Relaxed structures from a DFT study of interstitial O near the interface of HfO2/SiO2 on Si(001) (model 2)

They can include metastable forms and reference structures, such as a clean host or a free molecule. Learned potentials proposed many of the starting structures, and made any amorphous part.

A periodic cell (H4Hf33O131Si122, charge -2), relaxed in r2SCAN:
290
Lattice="10.8885 0 0 0 10.8885 0 -0.2638 -0.329 39.0348" pbc="T T T"
O 7.93 7.957 0.224
O 2.698 8.07 0.29
O 2.655 2.555 0.356
Si 7.332 1.602 0.619
Si 1.621 6.88 0.601
Si 8.998 9.155 0.554
Si 1.551 1.409 0.718
Si 8.948 3.422 0.695
Si 6.803 6.855 0.666
Si 3.818 9.183 0.733
Si 3.738 3.701 0.761
Si 10.751 8.011 1.74
Si 5.445 2.51 1.84
Si 10.75 2.526 1.939
Si 8.002 5.217 1.896
Si 2.65 10.725 2.037
Si 8.076 10.746 2.038
Si 2.61 5.297 2.053
Si 5.344 8.022 2.072
Si 9.434 6.623 3.193
Si 4.073 1.199 3.305
Si 1.189 3.933 3.326
Si 6.673 3.902 3.314
Si 1.198 9.331 3.257
Si 9.501 1.144 3.378
Si 4.001 6.619 3.395
Si 6.677 9.424 3.391
Si 2.642 2.569 4.625
Si 8.091 7.993 4.622
Si 8.078 2.544 4.655
Si 5.347 5.244 4.72
Si 10.744 5.304 4.667
Si 2.583 8 4.655
Si 10.823 10.673 4.72
Si 5.328 10.748 4.756
Si 1.308 1.188 6.014
Si 9.41 3.921 6.031
Si 1.243 6.641 6.029
Si 6.727 6.638 6.015
Si 9.427 9.333 6.048
Si 3.941 9.355 6.045
Si 6.723 1.216 6.059
Si 3.966 3.907 6.061
Si 5.361 2.568 7.415
Si 10.81 2.552 7.357
Si 2.607 5.291 7.397
Si 8.063 5.284 7.398
Si 5.336 7.987 7.372
Si 10.79 7.986 7.41
Si 2.618 10.725 7.418
Si 8.066 10.718 7.398
Si 4.002 1.192 8.749
Si 9.44 1.205 8.735
Si 1.255 3.919 8.746
Si 6.697 9.341 8.741
Si 6.714 3.944 8.784
Si 3.975 6.647 8.768
Si 9.422 6.632 8.763
Si 1.251 9.357 8.772
Si 2.648 2.571 10.082
Si 8.122 2.596 10.12
Si 5.34 5.298 10.139
Si 10.769 5.265 10.113
Si 2.623 8.017 10.149
Si 8.059 7.99 10.118
Si 5.349 10.707 10.095
Si 10.743 10.696 10.106
Si 1.251 1.193 11.364
Si 6.749 1.185 11.391
Si 4 3.911 11.486
Si 1.215 6.633 11.463
Si 6.713 6.649 11.51
Si 9.384 9.347 11.514
Si 4.006 9.385 11.51
Si 9.457 3.953 11.562
Si 2.575 -0.102 12.765
Si 0.008 2.529 12.806
Si 5.43 2.511 12.767
Si 2.591 5.285 12.796
Si 8.022 10.756 12.844
Si 8.039 5.307 12.937
Si 5.402 8.049 12.883
Si 10.729 7.957 12.87
Si 9.478 1.203 14.121
Si 3.954 1.267 14.096
Si 3.981 6.644 14.115
Si 1.252 9.377 14.101
Si 1.356 3.859 14.229
Si 6.712 3.827 14.251
Si 6.652 9.499 14.328
Si 9.334 6.707 14.375
Si 4.943 4.914 15.33
Si 3.376 3.133 15.439
Si 10.537 4.946 15.389
Si 2.783 8.188 15.4
Si 10.642 10.56 15.443
Si 8.366 2.676 15.558
Si 4.864 10.564 15.556
Si 8.265 8.483 15.711
O 9.412 3.881 15.905
O 3.86 9.315 15.908
O 9.523 9.487 16.003
H 0.405 0.31 16.617
O 0.488 5.338 16.698
H 5.249 5.263 16.745
O 2.037 7.509 16.664
O 8.042 1.9 16.942
O 5.046 0.443 16.98
O 3.788 2.735 16.996
O 7.535 8.346 17.172
Si 1.178 6.479 17.567
Si 4.64 1.712 17.934
O -0.03 7.301 18.232
Si 7.606 1.476 18.464
O 2.162 5.636 18.533
O 7.538 10.729 18.486
O 6.083 2.1 18.595
Si 7.56 9.115 18.627
O 3.875 7.46 19.05
O 3.58 1.526 19.159
O 4.151 10.007 19.327
O 8.902 8.647 19.385
O 8.653 2.047 19.546
O 6.293 8.542 19.476
Si 10.318 7.89 19.644
Si 3.087 6.207 19.73
Si 4.714 8.587 19.853
Si 3.618 0.333 20.236
O 4.218 5.206 20.251
O 0.58 8.769 20.276
O 10.459 3.85 20.542
O 9.916 6.595 20.587
Si 9.655 2.449 20.827
O 6.81 5.764 20.848
O 2.203 -0.096 20.926
O 2.021 6.581 20.909
O 10.73 1.191 20.998
Si 5.396 5.166 21.379
O 4.199 8.468 21.39
O 4.602 0.657 21.457
O 6.987 10.385 21.642
O 5.499 3.618 21.781
Hf 8.27 6.662 21.815
Hf 1.94 8.528 21.764
Si 1.006 0.566 21.931
Hf 0.276 5.258 21.867
O 8.763 2.506 22.178
O 9.138 8.603 22.197
Si 5.728 0.158 22.468
Si 7.761 9.346 22.639
O 6.861 7.96 22.707
O 0.655 10.032 22.677
O 5.026 5.943 22.778
O 1.69 1.576 22.932
O 9.29 5.44 22.899
O 0.051 3.654 23.003
O 0.581 7.382 22.979
O 2.045 5.058 23.128
O 6.219 1.427 23.345
O 2.924 8.237 23.545
Hf 5.508 3.338 23.707
Hf 4.935 7.761 23.71
O 5.424 9.978 23.671
Hf 9.184 3.355 23.954
O 8.245 10.134 23.962
Hf 1.669 3.219 24.119
Hf 10.367 8.904 24.102
O 7.277 4.04 24.233
O 3.687 2.755 24.258
Hf 1.96 6.595 24.5
O 8.949 7.784 25.035
Hf 6.801 0.382 25.189
O 8.344 1.865 25.244
O -0.054 2.446 25.228
O 3.814 6.594 25.211
O 0.613 5.259 25.309
O 6.153 7.558 25.364
O 0.131 10.299 25.427
O 0.658 7.851 25.62
O 5.865 2.04 25.835
O 5.246 4.399 25.782
O 9.122 4.508 25.918
O 2.132 3.477 26.108
Hf 9.983 6.375 26.183
Hf 9.866 0.861 26.335
Hf 3.96 2.725 26.381
Hf 7.202 3.676 26.388
O 5.789 10.109 26.461
O 8.284 10.47 26.496
Hf 7.459 8.573 26.599
Hf 5.151 6.29 26.807
Hf 0.267 3.72 27.021
O 3.439 0.959 27.208
O 3.154 8.775 27.235
Hf 1.252 9.459 27.218
O 6.858 5.285 27.492
O 8.945 7.557 27.557
O 9.743 2.37 27.699
O 0.046 0.031 27.914
O -0.139 5.531 27.871
O 6.165 7.813 27.934
O 7.162 2.795 28.23
O 4.036 3.492 28.222
Hf 4.554 10.07 28.166
O 1.184 2.537 28.35
O 3.779 6.202 28.259
O 0.728 8 28.447
Hf 2.961 1.931 29.128
O 6.52 10.082 29.116
O 2.314 10.003 29.178
Hf 2.694 7.758 29.318
O 4.608 0.774 29.448
Hf 9.911 7.167 29.382
Hf 10.565 1.395 29.514
Hf 6.609 1.281 29.578
Hf 7.185 4.427 29.58
O 8.636 0.805 29.651
O 8.856 5.503 29.717
O 4.447 8.623 29.741
Hf 4.138 4.809 29.963
O 5.972 5.999 29.956
Hf 6.35 8.078 30.063
O 8.522 8.426 30.224
O 5.597 3.12 30.308
O 2.678 3.518 30.417
O 1.659 1.247 30.512
O 2.853 6.181 30.611
O 10.512 10.546 30.844
O 10.635 2.864 30.937
O -0.066 6.333 30.945
O 1.688 8.268 31.088
O 7.989 3.693 31.207
Hf 1.661 10.241 31.267
Hf 8.484 10.369 31.265
O 6.943 1.078 31.476
Hf 9.767 4.605 31.479
O 6.694 9.316 31.783
O 4.813 4.737 32.05
Hf 1.721 2.74 32.077
O 3.406 10.307 32.201
Hf 1.58 6.51 32.263
O 5.637 7.258 32.312
Hf 5.564 2.503 32.445
O 3.57 2.4 32.559
O 0.95 4.563 32.551
O 1.125 0.699 32.956
Si 4.76 6.018 33.018
Si 6.188 8.575 33.145
O 9.08 5.263 33.222
O 8.88 10.347 33.245
O 3.267 6.475 33.348
O 5.379 0.817 33.51
Si 4.221 -0.262 33.557
O 0.536 7.55 33.607
O 4.977 9.222 33.98
O 6.321 3.325 34.07
O 7.461 8.356 34.136
O 5.622 5.842 34.383
Si 1.666 0.852 34.462
O 1.617 2.531 34.545
Si 8.555 9.503 34.571
O 3.087 0.145 34.7
Si 9.237 5.059 34.79
O 10.184 3.748 35.066
Si 6.325 4.556 35.062
Si -0.024 7.586 35.089
O 9.888 8.869 35.266
O 9.969 6.303 35.513
Si 0.791 3.497 35.585
O 7.831 4.869 35.566
O 0.684 0.362 35.671
O 1.62 4.845 35.826
O 7.872 10.344 35.82
O 1.253 7.502 36.141
O 5.438 4.329 36.416
Si 1.879 6.143 36.754
Si 0.186 1.093 37.015
O 0.676 2.638 36.97
O 3.492 6.206 36.992
O 9.471 1.055 37.165
Si 8.309 -0.064 37.278
Si 4.656 5.194 37.501
O 7.072 0.619 38.127
O 1.111 5.857 38.189
O 8.951 9.609 38.183
O 0.813 0.403 38.352
H 9.059 3.5 38.353
O 3.956 4.085 38.445
O 5.727 6.045 38.387
H 4.181 9.441 38.557

A periodic cell (H4Hf33O131Si122), relaxed in r2SCAN:
290
Lattice="10.8885 0 0 0 10.8885 0 -0.2638 -0.329 39.0348" pbc="T T T"
O 7.939 7.96 0.191
O 2.721 8.05 0.249
O 2.655 2.546 0.34
Si 9.006 9.155 0.547
Si 7.327 1.604 0.627
Si 1.636 6.871 0.591
Si 1.561 1.398 0.728
Si 8.951 3.417 0.706
Si 6.829 6.853 0.673
Si 3.829 9.168 0.728
Si 3.735 3.688 0.776
Si 10.761 8.003 1.726
Si 5.446 2.505 1.849
Si 10.755 2.513 1.942
Si 8.015 5.213 1.906
Si 2.659 10.706 2.032
Si 8.078 10.74 2.03
Si 2.61 5.289 2.053
Si 5.354 8.011 2.067
Si 9.448 6.619 3.193
Si 4.077 1.186 3.305
Si 1.193 3.922 3.328
Si 6.678 3.897 3.318
Si 1.204 9.318 3.253
Si 9.504 1.131 3.377
Si 4.009 6.609 3.392
Si 6.684 9.414 3.387
Si 2.647 2.557 4.625
Si 8.099 7.985 4.62
Si 8.083 2.534 4.654
Si 5.35 5.234 4.722
Si 10.751 5.295 4.67
Si 2.59 7.989 4.652
Si 10.827 10.66 4.716
Si 5.335 10.736 4.754
Si 1.311 1.175 6.012
Si 9.415 3.91 6.03
Si 1.252 6.63 6.028
Si 6.734 6.628 6.013
Si 3.947 9.344 6.043
Si 9.433 9.322 6.049
Si 6.728 1.205 6.058
Si 3.972 3.895 6.061
Si 10.814 2.539 7.356
Si 5.366 2.556 7.415
Si 2.612 5.279 7.397
Si 8.067 5.272 7.396
Si 5.341 7.975 7.37
Si 10.797 7.974 7.409
Si 2.623 10.713 7.415
Si 8.071 10.707 7.397
Si 4.006 1.179 8.747
Si 9.446 1.193 8.736
Si 1.26 3.905 8.744
Si 6.702 9.329 8.739
Si 6.719 3.932 8.783
Si 3.981 6.635 8.767
Si 9.429 6.619 8.759
Si 1.256 9.346 8.773
Si 2.651 2.557 10.079
Si 8.127 2.583 10.12
Si 5.343 5.284 10.138
Si 10.773 5.25 10.11
Si 2.629 8.004 10.147
Si 8.066 7.978 10.112
Si 5.353 10.693 10.092
Si 10.749 10.686 10.108
Si 1.256 1.183 11.368
Si 6.753 1.17 11.39
Si 4.002 3.894 11.483
Si 1.219 6.619 11.459
Si 6.721 6.637 11.502
Si 9.389 9.332 11.511
Si 4.011 9.373 11.509
Si 9.462 3.939 11.562
Si 0.012 2.519 12.812
Si 5.432 2.494 12.764
Si 2.594 5.27 12.792
Si 8.027 10.74 12.842
Si 2.579 10.773 12.767
Si 8.04 5.293 12.932
Si 10.733 7.942 12.865
Si 5.414 8.036 12.875
Si 9.483 1.183 14.12
Si 3.958 1.254 14.101
Si 3.996 6.626 14.098
Si 1.252 9.361 14.101
Si 6.713 3.812 14.245
Si 1.359 3.854 14.238
Si 6.657 9.486 14.329
Si 9.336 6.691 14.37
Si 4.948 4.9 15.326
Si 3.377 3.121 15.436
Si 10.528 4.93 15.393
Si 2.8 8.171 15.372
Si 10.643 10.541 15.447
Si 8.364 2.658 15.545
Si 4.866 10.546 15.555
Si 8.272 8.467 15.705
O 9.411 3.857 15.913
O 3.863 9.296 15.915
O 9.522 9.474 16.027
H 0.407 0.291 16.623
O 2.079 7.461 16.646
H 5.25 5.25 16.744
O 0.429 5.335 16.74
O 8.034 1.89 16.945
O 5.041 0.405 17.004
O 3.783 2.718 17.006
O 7.551 8.324 17.189
Si 1.177 6.48 17.538
Si 4.636 1.691 17.923
O 0.013 7.369 18.215
Si 7.595 1.464 18.45
O 7.552 10.715 18.515
O 6.073 2.075 18.614
O 2.125 5.645 18.559
Si 7.57 9.103 18.621
O 3.877 7.462 19.102
O 3.578 1.502 19.166
O 8.891 8.622 19.434
O 4.18 9.983 19.433
O 6.326 8.53 19.52
O 8.64 2.037 19.554
Si 10.341 7.915 19.616
Si 3.063 6.208 19.732
Si 4.756 8.557 19.904
Si 3.633 0.346 20.265
O 4.174 5.189 20.271
O 0.572 8.794 20.311
O 10.46 3.82 20.578
O 9.96 6.608 20.569
Si 9.644 2.41 20.811
O 6.784 5.826 20.775
O 2.013 6.589 20.938
O 2.223 -0.111 20.973
O 10.731 1.166 20.997
Si 5.422 5.139 21.299
O 4.575 0.712 21.511
O 4.264 8.383 21.459
O 5.588 3.588 21.676
Hf 8.265 6.723 21.714
O 6.985 10.483 21.723
Hf 0.248 5.262 21.831
Hf 1.943 8.533 21.752
Si 1.007 0.562 21.936
O 8.778 2.457 22.192
O 9.117 8.656 22.24
Si 5.701 0.243 22.529
O 6.835 7.98 22.666
Si 7.719 9.38 22.674
O 0.661 10.041 22.714
O 9.207 5.462 22.826
O 5.089 5.781 22.813
O 1.661 1.603 22.937
O 0.568 7.39 22.997
O 0.008 3.731 23.07
O 2.043 5.053 23.14
O 6.113 1.515 23.459
Hf 5.432 3.545 23.614
Hf 4.925 7.745 23.641
O 2.922 8.226 23.553
O 5.409 10.012 23.7
Hf 9.134 3.34 23.931
Hf 1.634 3.22 24.125
Hf 10.362 8.896 24.065
O 8.172 10.093 24.058
O 3.697 2.814 24.288
O 7.226 4.009 24.269
Hf 1.956 6.589 24.488
O 8.945 7.758 25.024
Hf 6.722 0.399 25.227
O -0.109 2.432 25.223
O 3.82 6.563 25.186
O 8.291 1.876 25.282
O 6.149 7.542 25.311
O 0.643 5.248 25.361
O 0.089 10.279 25.445
O 0.65 7.848 25.638
O 5.235 4.388 25.827
O 9.105 4.498 25.932
O 5.85 1.966 26.119
O 2.069 3.374 26.138
Hf 9.971 6.359 26.151
Hf 9.831 0.854 26.317
Hf 3.944 2.741 26.383
Hf 7.182 3.618 26.392
Hf 7.5 8.568 26.5
O 5.74 10.058 26.459
O 8.243 10.488 26.553
Hf 5.17 6.303 26.759
Hf 0.238 3.721 27.025
O 3.112 8.803 27.23
Hf 1.205 9.434 27.179
O 3.366 0.978 27.25
O 6.843 5.247 27.529
O 8.946 7.532 27.538
O 9.755 2.337 27.716
O 0.073 0.059 27.917
O -0.159 5.55 27.881
O 6.242 7.795 27.877
Hf 4.514 10.12 28.128
O 7.257 2.799 28.288
O 3.922 3.533 28.257
O 3.824 6.234 28.253
O 1.142 2.701 28.507
O 0.736 8.002 28.48
O 6.518 10.125 29.088
Hf 2.943 1.945 29.151
O 2.32 10.009 29.213
Hf 9.947 7.085 29.334
Hf 2.714 7.759 29.295
O 4.617 0.826 29.429
Hf 10.566 1.404 29.488
Hf 7.187 4.49 29.517
Hf 6.612 1.279 29.566
O 8.641 0.835 29.744
O 4.467 8.641 29.679
O 8.923 5.374 29.761
Hf 4.154 4.847 29.946
Hf 6.396 8.137 29.934
O 5.982 6.058 29.971
O 5.633 3.227 30.206
O 8.566 8.402 30.155
O 1.611 1.26 30.51
O 2.787 6.121 30.562
O 2.843 3.422 30.664
O 10.542 10.48 30.791
O -0.123 6.345 31.012
O 10.591 2.809 31.093
O 1.747 8.234 31.103
Hf 1.653 10.202 31.198
Hf 8.562 10.301 31.241
O 7.814 3.781 31.383
O 6.872 1.131 31.517
Hf 9.734 4.625 31.583
O 6.761 9.287 31.711
Hf 1.579 2.721 32.076
O 4.947 4.801 32.075
O 3.417 10.289 32.138
Hf 6.043 2.878 32.269
Hf 1.573 6.508 32.273
O 3.947 2.221 32.426
O 0.898 4.545 32.541
O 5.482 7.404 32.496
O 1.141 0.706 32.918
Si 4.779 6.041 33.115
Si 6.242 8.693 33.136
O 8.904 10.352 33.216
O 9.059 5.323 33.285
O 4.783 1.384 33.35
O 3.233 6.341 33.374
Si 4.102 -0.144 33.486
O 0.568 7.561 33.605
O 5.267 9.727 33.929
O 6.502 3.356 34.116
O 7.488 8.399 34.129
O 5.656 5.819 34.449
Si 1.587 0.849 34.461
O 1.628 2.543 34.456
Si 8.602 9.532 34.584
O 3.005 0.107 34.672
Si 9.268 5.103 34.858
O 10.217 3.776 35.031
Si 0.04 7.61 35.11
Si 6.394 4.563 35.158
O 9.942 8.892 35.24
O 10.032 6.335 35.544
O 0.606 0.392 35.644
Si 0.826 3.526 35.562
O 7.884 4.93 35.665
O 1.659 4.867 35.772
O 7.924 10.395 35.8
O 1.337 7.517 36.115
O 5.47 4.269 36.45
Si 1.937 6.144 36.753
O 0.726 2.643 36.915
O 3.551 6.178 36.948
Si 0.174 1.12 37.036
O 9.465 1.102 37.174
Si 8.315 -0.039 37.3
Si 4.685 5.164 37.534
O 7.064 0.632 38.111
O 1.145 5.85 38.155
O 8.96 9.618 38.161
O 0.83 0.415 38.328
H 9.059 3.499 38.362
O 3.938 4.073 38.442
O 5.765 6.018 38.383
H 4.194 9.433 38.554

A periodic cell (H4Hf33O131Si122), relaxed in r2SCAN:
290
Lattice="10.8885 0 0 0 10.8885 0 -0.2638 -0.329 39.0348" pbc="T T T"
O 2.724 8.048 0.248
O 7.942 7.958 0.19
O 2.658 2.544 0.339
Si 9.009 9.153 0.547
Si 7.33 1.602 0.626
Si 1.639 6.869 0.59
Si 1.564 1.396 0.727
Si 8.954 3.415 0.705
Si 6.832 6.851 0.673
Si 3.832 9.166 0.727
Si 3.738 3.686 0.775
Si 10.764 8.001 1.725
Si 5.449 2.503 1.848
Si 10.758 2.511 1.941
Si 8.018 5.212 1.905
Si 2.662 10.704 2.031
Si 8.081 10.738 2.03
Si 2.614 5.287 2.052
Si 5.357 8.009 2.067
Si 9.452 6.617 3.193
Si 4.08 1.184 3.305
Si 1.196 3.92 3.327
Si 6.681 3.895 3.317
Si 1.207 9.316 3.252
Si 9.507 1.129 3.377
Si 4.012 6.607 3.392
Si 6.687 9.412 3.387
Si 2.65 2.555 4.625
Si 8.102 7.983 4.619
Si 8.086 2.533 4.653
Si 5.353 5.232 4.721
Si 10.755 5.293 4.669
Si 2.593 7.987 4.652
Si 10.83 10.658 4.716
Si 5.338 10.734 4.754
Si 1.314 1.174 6.011
Si 9.418 3.908 6.029
Si 1.255 6.629 6.028
Si 6.737 6.626 6.012
Si 3.95 9.342 6.043
Si 9.436 9.32 6.048
Si 6.732 1.203 6.057
Si 3.975 3.893 6.06
Si 10.817 2.538 7.355
Si 5.369 2.554 7.414
Si 2.615 5.277 7.396
Si 8.07 5.27 7.395
Si 5.344 7.973 7.369
Si 10.8 7.972 7.409
Si 2.626 10.711 7.414
Si 8.075 10.705 7.396
Si 4.009 1.177 8.746
Si 9.449 1.191 8.735
Si 1.263 3.903 8.743
Si 6.705 9.327 8.738
Si 6.722 3.93 8.783
Si 3.984 6.633 8.766
Si 9.432 6.616 8.758
Si 1.26 9.344 8.772
Si 2.655 2.554 10.079
Si 8.13 2.58 10.119
Si 10.776 5.248 10.109
Si 5.347 5.282 10.138
Si 2.632 8.002 10.147
Si 8.07 7.976 10.111
Si 5.356 10.691 10.092
Si 10.752 10.684 10.107
Si 1.26 1.181 11.368
Si 6.756 1.168 11.389
Si 4.006 3.892 11.483
Si 1.222 6.617 11.459
Si 6.725 6.635 11.502
Si 9.392 9.33 11.511
Si 4.014 9.371 11.508
Si 9.466 3.937 11.561
Si 0.015 2.517 12.812
Si 5.435 2.492 12.764
Si 2.597 5.268 12.791
Si 8.03 10.738 12.841
Si 2.582 10.77 12.766
Si 8.044 5.291 12.932
Si 10.736 7.94 12.865
Si 5.417 8.034 12.874
Si 9.486 1.181 14.12
Si 3.962 1.252 14.1
Si 3.999 6.624 14.097
Si 1.255 9.359 14.1
Si 6.717 3.81 14.244
Si 1.362 3.852 14.238
Si 6.66 9.483 14.329
Si 9.339 6.689 14.369
Si 4.951 4.897 15.326
Si 3.38 3.119 15.435
Si 10.532 4.928 15.393
Si 2.803 8.168 15.371
Si 10.646 10.539 15.446
Si 8.368 2.656 15.545
Si 4.869 10.544 15.554
Si 8.275 8.465 15.705
O 9.415 3.855 15.913
O 3.867 9.294 15.915
O 9.526 9.472 16.027
H 0.41 0.289 16.622
O 2.082 7.46 16.645
H 5.254 5.247 16.744
O 0.434 5.332 16.739
O 8.039 1.887 16.945
O 5.043 0.404 17.004
O 3.784 2.715 17.006
O 7.555 8.322 17.189
Si 1.18 6.478 17.537
Si 4.639 1.69 17.923
O 0.015 7.366 18.215
Si 7.598 1.461 18.45
O 7.553 10.713 18.516
O 6.076 2.074 18.612
O 2.129 5.645 18.559
Si 7.574 9.101 18.621
O 3.877 7.466 19.104
O 3.581 1.502 19.168
O 8.897 8.623 19.432
O 4.191 9.986 19.437
O 6.331 8.524 19.521
O 8.643 2.035 19.554
Si 10.345 7.913 19.616
Si 3.066 6.208 19.733
Si 4.761 8.557 19.906
Si 3.637 0.347 20.267
O 4.179 5.191 20.27
O 0.576 8.792 20.311
O 10.462 3.819 20.577
O 9.962 6.607 20.57
Si 9.647 2.409 20.81
O 6.789 5.824 20.777
O 2.016 6.587 20.939
O 2.226 -0.113 20.972
O 10.735 1.165 20.997
Si 5.425 5.139 21.299
O 4.576 0.713 21.516
O 4.269 8.382 21.461
O 5.59 3.587 21.676
Hf 8.268 6.721 21.716
O 6.986 10.482 21.722
Hf 0.252 5.261 21.831
Hf 1.947 8.531 21.752
Si 1.01 0.561 21.935
O 8.781 2.455 22.192
O 9.12 8.655 22.239
Si 5.704 0.243 22.53
O 6.839 7.98 22.668
Si 7.722 9.38 22.674
O 0.664 10.04 22.713
O 9.211 5.461 22.827
O 5.092 5.781 22.814
O 1.665 1.602 22.936
O 0.571 7.388 22.997
O 0.012 3.729 23.069
O 2.046 5.051 23.14
O 6.118 1.514 23.459
Hf 5.435 3.543 23.615
Hf 4.928 7.743 23.642
O 2.925 8.225 23.554
O 5.413 10.011 23.702
Hf 9.137 3.338 23.931
Hf 1.637 3.217 24.125
Hf 10.365 8.895 24.065
O 8.178 10.094 24.056
O 3.7 2.812 24.288
O 7.229 4.008 24.268
Hf 1.958 6.588 24.488
O 8.948 7.758 25.025
Hf 6.726 0.397 25.227
O -0.106 2.43 25.223
O 3.823 6.561 25.186
O 8.294 1.874 25.283
O 6.152 7.54 25.313
O 0.646 5.247 25.361
O 0.093 10.278 25.445
O 0.653 7.846 25.638
O 5.238 4.385 25.827
O 9.108 4.496 25.932
O 5.853 1.963 26.119
O 2.072 3.371 26.138
Hf 9.974 6.358 26.151
Hf 9.834 0.852 26.317
Hf 3.947 2.738 26.383
Hf 7.185 3.616 26.391
Hf 7.502 8.566 26.502
O 5.744 10.056 26.46
O 8.246 10.485 26.553
Hf 5.173 6.3 26.759
Hf 0.241 3.719 27.025
O 3.368 0.974 27.25
O 3.115 8.799 27.23
Hf 1.208 9.432 27.179
O 6.846 5.244 27.529
O 8.948 7.529 27.539
O 9.758 2.335 27.716
O 0.076 0.057 27.917
O -0.156 5.548 27.881
O 6.244 7.792 27.878
Hf 4.518 10.116 28.128
O 7.261 2.796 28.288
O 3.925 3.529 28.257
O 3.826 6.23 28.252
O 1.145 2.699 28.507
O 0.738 8 28.48
O 6.521 10.121 29.088
Hf 2.946 1.942 29.151
O 2.323 10.006 29.213
Hf 9.95 7.082 29.334
Hf 2.716 7.756 29.295
O 4.62 0.823 29.429
Hf 10.569 1.402 29.488
Hf 7.189 4.487 29.517
Hf 6.615 1.276 29.565
O 8.644 0.832 29.742
O 4.469 8.638 29.68
O 8.926 5.371 29.761
Hf 4.156 4.843 29.946
Hf 6.398 8.133 29.936
O 5.984 6.054 29.971
O 5.636 3.224 30.206
O 8.568 8.399 30.156
O 1.614 1.257 30.51
O 2.789 6.117 30.561
O 2.847 3.418 30.664
O 10.545 10.477 30.791
O -0.12 6.342 31.012
O 10.594 2.806 31.094
O 1.749 8.231 31.102
Hf 1.655 10.199 31.198
Hf 8.564 10.299 31.24
O 7.817 3.779 31.383
O 6.876 1.128 31.516
Hf 9.737 4.623 31.583
O 6.763 9.286 31.711
Hf 1.582 2.718 32.076
O 4.949 4.798 32.075
O 3.419 10.285 32.138
Hf 6.046 2.875 32.268
Hf 1.576 6.505 32.273
O 3.951 2.217 32.427
O 0.901 4.542 32.541
O 5.489 7.4 32.492
O 1.143 0.703 32.917
Si 4.783 6.039 33.113
Si 6.245 8.69 33.135
O 8.907 10.35 33.216
O 4.787 1.379 33.349
O 9.062 5.321 33.285
O 3.238 6.341 33.372
Si 4.104 -0.149 33.486
O 0.571 7.558 33.604
O 5.267 9.72 33.929
O 6.505 3.353 34.115
O 7.491 8.397 34.128
O 5.66 5.817 34.447
Si 1.59 0.846 34.461
O 1.631 2.54 34.456
Si 8.605 9.53 34.584
O 3.008 0.104 34.672
Si 9.271 5.1 34.858
O 10.22 3.773 35.03
Si 0.042 7.607 35.109
Si 6.397 4.561 35.157
O 9.945 8.89 35.239
O 10.035 6.332 35.544
O 0.609 0.389 35.644
Si 0.829 3.523 35.562
O 7.887 4.927 35.664
O 1.662 4.864 35.772
O 7.927 10.393 35.799
O 1.34 7.514 36.115
O 5.472 4.268 36.449
Si 1.94 6.141 36.753
O 0.729 2.64 36.914
O 3.554 6.177 36.948
Si 0.177 1.118 37.036
O 9.468 1.1 37.173
Si 8.319 -0.041 37.3
Si 4.687 5.162 37.534
O 7.067 0.629 38.111
O 1.148 5.847 38.154
O 8.963 9.616 38.16
O 0.833 0.413 38.328
H 9.063 3.497 38.361
O 3.941 4.07 38.441
O 5.768 6.015 38.382
H 4.196 9.431 38.552
